YScZnIn(110) [#216], 10.0 Å thick layer
functional: PET-OMat-S (machine-learned potential)
surface energy: 1.0 J/m²

chalcopyrite MgSiP<sub>2</sub>, substitutional Rh on the Si site (Rh<sub>Si</sub>), 1 in every 10 substituted
functional: GAM
substitution energy: 1.8 eV